At the DFT-PBEsol level, CaPbScIn (space group F-43m) shows a bulk modulus B of 50 GPa.
According to SevenNet-l3i5 (machine-learned potential), CsAg2YCl6 (space group R-3) has a bulk modulus B of 13 GPa.